Computed values

1. FrNb3O8 (space group Cmcm, No. 63): DFT (r2SCAN) average QTAIM charge of Fr 0.92 e, average QTAIM charge of Nb 2.82 e, average QTAIM charge of O -1.17 e
2. La2RhIr3P4 (space group P-4m2, No. 115), 193Ir Mössbauer parameters: DFT (r2SCAN) mean IS (vs. metallic Ir) 0.08 mm/s
3. Li6Ni2O7 (space group P-1, No. 2): r²SCAN+U electron mass 12° off the [1−10] direction 1.4 m0, electron effective mass at 20° from the normal to the ab plane 2.8 m0, electron mass 15° off the [111] direction 14 m0
4. CeRu4P12 (space group Im-3): DFT (r2SCAN) number of 3p electrons per phosphorus atom in filled states 3.3, band center ε_3p − E_VBM of occupied P states -3.90 eV